Simulation summary

HSE06 on r²SCAN+rVV10 geometries gives 1L-TiOCl2 in the NbOI2-type phase (initialized with a polar distortion and relaxed) (remark: not checked against measurements; another form is lower than the polar one) an in-plane 2D polarization of 211 pC/m and a mean effective charge of a metal cation over its polar off-centre shift of 9.0 e.